DFT results

| formula | space group | functional | result |
|---|---|---|---|
| Pb₃Sb₂S₄Te₂ | #166 | r²SCAN+rVV10 | mh* (harmonic average over directions) 0.132 m₀ |
| Rb₂SnF₂Cl₄ | #12 | r2SCAN | me* 0.73 m₀ |
| ordered InP₀.₁₂₅As₀.₇₅Sb₀.₁₂₅ | #160 | PBEsol | lowest optical phonon frequency at Γ (imaginary shown as negative) 20.83 cm^-1; κl,avg (300 K) 9.648 W/m·K; phonon thermal conductivity perpendicular to the c-axis at 300 K 10.27 W/m·K; c-axis lattice thermal conductivity at 300 K 8.408 W/m·K; directionally averaged lattice thermal conductivity at 300 K without isotope scattering 9.670 W/m·K |
| CsNaMoCl6 | P312 | HSE12s | calculated electronic band gap 1.82 eV |